Calculated properties

When a symmetric Σ5 [001] tilt grain boundary on the (310) plane of CsCl-type NiAl containing S in place of Ni (number of solute atoms per unit GB area = 1.29 nm⁻²) is calculated with PBEsol (remark: not checked against measurements), the segregation energy from the same sort of site in bulk NiAl (negative if bound) (most stable site) is -1.69 eV.